Computed values

formula; system; functional; remark; ΔE_vac vs. the unmodified surface (referenced to the potential deep in the slab) [eV]
initially bare GaAs(110), after adsorbing 8.9 HBr per nm²; 1.35 nm² cell; HSE06//r²SCAN+rVV10; "a rebuilt layer, which a real surface needn't reach; r2SCAN+rVV10 missed its lab check on level shifts"; 0.26
hydroxylated MgO(111) with 9.8 of its 13.1 bridging OH groups per nm² replaced by F; cell area 0.92 nm²; HSE06//r²SCAN+rVV10; -; 3.08